Simulation summary

Task: estimate the r²SCAN+rVV10 result for an isolated Mo adatom on 2 ML of pseudomorphic Ir on Ru(0001) (remark: the program warned about an electronic state; the added element's arrangement is assumed).
Answer: distance to the closest Ir atom at the energetically most favorable site 2.34 angstrom, adsorption height at the most stable site, measured from the clean surface's topmost atom 1.74 angstrom, q_Bader at the most stable adsorption site 0.85 e, abs(μ_spin) on the adatom (Hirshfeld, lowest site) 0.00 μB and hcp-hollow energy minus fcc-hollow energy -0.271 eV

Q: What does r²SCAN+rVV10 give for a single Ir adatom on Ir(111) with 25% of the surface-layer atoms replaced by Zr (remark: functionals disagree on its spin; the added element's arrangement is assumed)?
A: The distance to the closest Ir atom at the energetically most favorable site is 2.49 angstrom, the adsorption height at the most stable site, measured from the clean surface's topmost atom is 1.59 angstrom, the q_Bader at the most stable adsorption site is -0.32 e and the abs(μ_spin) on the adatom (Hirshfeld, lowest site) is 1.02 μB.